* bare W(110) substrate, ordered monolayer of the thiol C11H25NS (R-SH → RS* + ½ H2, R = 11-aminoundecyl): optB88-vdW on rev-vdW-DF2 geometries (remark: not checked against measurements; a small difference, which magnifies errors) ΔE_rxn per additional molecule for a coverage change from 3.54 to 4.04 nm⁻² (exothermic if negative) -3.4 eV, ΔE_rxn per additional molecule for a coverage change from 4.04 to 4.72 nm⁻² (exothermic if negative) -3.4 eV
* 4H-SiC, Sc at the Si position neighboring Mg at the Si position, 4H polytype, charge +1, spin 2, on the hexagonal site of Si and the quasi-cubic site of Si, about Cs symmetry, nucleus: Mg with 4 C at 2.09 to 2.15 Å, part of the defect, 5.08 Å from the atom with the most spin: HSE06 hybrid DFT (remark: the ground state is unsure; the isotropic part lacks core polarization) principal value of A(²⁵Mg) with the lowest magnitude 7.14 MHz, ²⁵Mg principal hyperfine coupling constant of intermediate magnitude 7.51 MHz, magnesium-25 hyperfine interaction along the principal axis of strongest coupling 8.15 MHz
* indium zinc oxide (amorphous, 1 In per 3 Zn), O atom (bonded to 3 In and 1 Zn at 2.10 to 2.20 Å), defect-free, melt-quenched sample 6: r²SCAN with semicore states (remark: such values missed their lab check; a learned potential made the glass) ¹⁷O NMR quadrupolar coupling parameter C_Q 2.31 MHz
* ordered Mg0.75Cd0.25Te (space group P-43m), Sb at the Te position, alloy with an ordered atomic arrangement: DD-RSH-CAM (remark: spin-orbit coupling matters here, and is left out; this method missed its lab check) (1+/0) thermodynamic transition level above the valence band edge 0.85 eV, (1+/0) thermodynamic transition level below the conduction band edge 2.50 eV, (0/1-) thermodynamic transition level above the valence band edge 1.22 eV, (0/1-) thermodynamic transition level below the conduction band edge 2.13 eV